DFT results

SnSiS<sub>3</sub> (#14); r2SCAN+rVV10; mean phonon frequency (Sn) 83 cm-1; mean phonon frequency (Si) 385 cm-1; mean phonon frequency (S) 246 cm-1
TaVO4 (P21/c); r2SCAN+U; mean phonon frequency (Ta) 165 cm-1; mean phonon frequency (V) 281 cm-1; mean phonon frequency (O) 451 cm-1
tantalum monoxide (#221); DFT-r2SCAN; mean phonon frequency (Ta) 145 cm-1; mean phonon frequency (O) 469 cm-1
Ba<sub>3</sub>Co<sub>10</sub>O<sub>17</sub> (#166); r2SCAN+U; mean phonon frequency 348 cm-1; Debye temperature of the mean phonon frequency 668 K; widest phonon gap 74 cm-1; zero point energy 64.7 meV/atom; isochoric specific heat at 298 K 0.456 J/(g K)